{"compound": "BaSi2", "system": "(11-20) film, about 10 Å thick", "method": "DFT-PBEsol", "lattice constant a [Å]": 5.013, "lattice constant b [Å]": 7.088, "mean distance to the nearest neighbour [Å]": 2.723, "height between the outermost atoms [Å]": 8.749}
{"compound": "TiGeSb", "space_group": "P4/nmm", "system": "(100)-oriented surface, thickness t = 7.4 Å", "method": "DFT-PBEsol", "work function [eV]": 4.27}
{"compound": "rock-salt HoN", "system": "(001)-oriented surface, thickness t = 4.8 Å", "method": "DFT (LDA)", "density of states within about 0.2 eV of the Fermi level [states/eV per atom]": 7.490, "spin polarisation near the Fermi level [%]": -99.36, "largest spin moment on one atom [μB]": 3.797}
{"compound": "Ta2NbGe6", "space_group": "C222", "method": "DFT-PBE", "lowest optical phonon at the zone centre (negative if imaginary) [cm⁻¹]": 79.36}
{"compound": "RuFe", "space_group": "Pm-3m", "system": "(110)-oriented surface, thickness t = 10.5 Å", "method": "MACE-MPA-0 (machine-learned potential)", "surface energy [J/m2]": 2.22}
{"compound": "As2Te3", "space_group": "C2/m", "system": "isolated sheet, 4L", "method": "r²SCAN+D3(BJ)", "hole mass (harmonic mean over directions) [m_e]": 0.455}
{"compound": "HfTiAs2Br2", "space_group": "Pm", "method": "DFT (LDA)", "hole mass (harmonic mean over directions) [m_e]": 1.475}
{"compound": "GeSSe", "space_group": "P3m1", "system": "sheet, 1 layer", "method": "HSE06+D3(BJ)", "remark": "doubtful", "electron affinity [eV]": 5.32}